compound & symmetry & case & theory & remark & result \\
\hline
Hg4ZnSe2Te3 & Imm2 & (100) surface, 8.9 Å film & DFT (PBEsol) & - & electron affinity (EA) 4.45 eV \\
LuCuO3 & Pnma & (100) surface, 6.1 Å film & hybrid DFT (HSE06) & - & electron affinity (EA) 5.25 eV \\
Cl8 K1 Na2 Pb2 & P$\bar{1}$ & - & DFT (PBEsol) & doubtful: it relaxed to a cell whose proportions differ from the given one's by over 8% & E$_f$ -1.36 eV/atom \\
Ga1 Pd3 Sn2 Sr3 & Amm2 & - & DFT-LDA & - & calculated band-gap energy 0.00 eV \\
Al2 Cu2 Pt1 Ru3 & Fmmm & - & DFT (PBEsol) & - & E$_f$ -0.24 eV/atom \\
Cd2 Cu1 In1 S4 (100) surface & I$\bar{4}$2m & 8.5 Å thick film & hybrid DFT (HSE06) & - & electron affinity (EA) 3.65 eV \\
Be3 Hg1 Te6 Zn2 & Cm & - & hybrid DFT (HSE06) & - & calculated band-gap energy 1.55 eV \\
Ge5 Si6 Sn1 & P$\bar{4}$m2 & Sb incorporated on the Ge sublattice (SbGe) (site 3 of 3), 1 out of 20 & hybrid DFT (HSE06) & - & substitution energy E$_{sub}$ 1.08 eV \\
Ca1 H4 K1 Rb1 & I4mm & - & OFR2 & - & calculated band-gap energy 3.58 eV \\
Au8 Ba6 Pd8 Pt1 Ru1 & P2 & - & PET-OMat-S (machine-learned potential) & - & atomic volume 22.1 Å³ per atom \\
Al1 C1 Ta2 (11$\bar{2}$0) surface & R3m & 4.6 Å thick film & SevenNet-l3i5 (machine-learned potential) & - & surface energy γ 2.34 J/m2 \\
B2 PdCu & Pm$\bar{3}$m & Ga incorporated on the Cu sublattice (GaCu), x_Ga = 12.5% & HSE12s & - & mean density of states in a window of roughly ±0.4 eV centred on E$_F$ 0.176 states/eV per atom \\
VSe2H & R3m & sheet, 2 layers & r2SCAN+D3(BJ) & - & thickness between the outermost atoms 9.941 Å; mean interlayer d-spacing 6.585 Å \\
NbV3N5 & Cm & - & PET-MAD-S 1.6 (machine-learned potential) & - & bulk elastic modulus 160 GPa \\
Sc2 Se1 Te1 & P6$_3$/mmc & S incorporated on the Te sublattice (STe), 1 out of 8 & DFT (PBEsol) & - & substitution energy E$_{sub}$ -0.91 eV \\
Bi1 Ca2 Cd1 Sb1 (100) surface & Cmc2$_1$ & 9.3 Å thick film & HISS & - & ionization potential (IP) 4.25 eV \\
MnFe2Ni3 & Amm2 & (110) surface, 3.7 Å film & hybrid DFT (HSE06) & - & mean density of states in a window of roughly ±0.2 eV centred on E$_F$ 0.179 states/eV per atom; degree of spin polarisation around E$_F$ 5.15 %; maximum site-projected spin moment 4.198 μB \\
Ga2 S1 Se1 & R3m & freestanding sheet, 3-layer & HSE06@PBE & - & calculated band-gap energy 2.23 eV \\
Pd3 Pt4 Sb1 (100) surface & I4/mmm & 6.0 Å thick film & DFT (r2SCAN) & - & work function 5.12 eV \\
Nb1 O6 Ta2 (101) surface & P4$_2$/mnm & 8.6 Å thick film & SCAN+rVV10 & doubtful: it includes the strain energy of another functional's geometry & surface energy γ 1.95 J/m2 \\
Al3 Au7 & P6$_3$mc & In incorporated on the Al sublattice (InAl), 1 out of 12 & DFT (r2SCAN) & - & mean density of states in a window of roughly ±0.4 eV centred on E$_F$ 0.267 states/eV per atom \\
As1 C1 Nb1 Ti1 & P$\bar{3}$m1 & N incorporated on the C sublattice (NC) (next to 6 Nb), 1 out of 8 & DFT (r2SCAN) & - & mean density of states in a window of roughly ±0.4 eV centred on E$_F$ 0.290 states/eV per atom \\
Ag3 Sn1 (100) surface & Imm2 & 4.7 Å thick film & DFT (PBEsol) & - & mean density of states in a window of roughly ±0.2 eV centred on E$_F$ 0.238 states/eV per atom \\
Bi1 Lu1 O4 (001) surface & P2/c & 5.4 Å thick film & vdW-DF2 & - & electron affinity (EA) 6.29 eV \\